First-principles data

an extra O atom in amorphous Ru37Ta37N26, in one cell, at the highest saddle of the easiest endless path, with nearby atoms Ta 2.02, Ru 2.03, Ru 2.05, Ta 2.16, Ta 2.53 Å away, without zero-point energy by PBEsol on rescaled r²SCAN geometries (remark: not checked against measurements; for H in metallic glasses such barriers are mostly above the measured ones; a learned potential made the glass) → permeation activation energy (per atom, referenced to gas-phase triplet O₂) -1.11 eV, diffusion energy barrier 2.17 eV
amorphous Al2O3 with 7.2 OH per nm², dicarbonyl(cyclopentadienyl)(ethyl)ruthenium adsorbed, 1.11 nm² cell by ωB97M-V//r²SCAN+rVV10 (remark: not checked against measurements; includes a surface proton's move; one patch of a glass that a learned potential made; the slab has a lower form) → molecular adsorption energy (negative if bound) -1.00 eV
P at the Σ5 (310)[001] symmetric tilt grain boundary in fcc Rh, interstitial, 1.09 solute atoms per nm² by PBEsol + Landauer transport (remark: the same calculation in r2SCAN missed its lab check on pure metals' clean boundaries; may not be converged) → excess specific resistance relative to the clean boundary -0.029 fΩ m², areal resistance 0.514 fΩ m², R̄ 54.7 %, Landauer G/A 1.064 ×10¹⁵ S/m²
gaseous Y(EtCp)⁻, doublet, anion of: (ethylcyclopentadienyl)yttrium by ωB97X-D3(BJ) → shortest distance from the central yttrium atom to a ligand carbon atom 2.547 Å, max. central atom-ligand distance d(Y-C) 2.676 Å